rhombohedral La2NiCdO6 (space group No. 146), R3 ordering, 43% unlike pairs
functional: PBEsol
energy relative to the R-3 order with 57% unlike pairs: 77.59 meV/atom
hole mass (harmonic mean over directions): 3.829 m_e